Calculated properties

DD-PBE0 on HSE06 geometries predicts that Ca on Hf's site next to a vacancy of O in monoclinic HfO2 [P21/c] (charge +1, spin 1/2, on the O site with 3 Hf at a mean 2.08 Å, about C1 symmetry, nucleus: Hf with 7 O at 2.04 to 2.23 Å, 2.23 Å from the atom with the most spin) (remark: this charge is never the stable one; the isotropic part lacks core polarization) has an isotropic hyperfine coupling constant of ¹⁷⁷Hf of -17.1 MHz and an axial part (A∥ − A_iso)/2 of the ¹⁷⁷Hf hyperfine tensor of -0.58 MHz.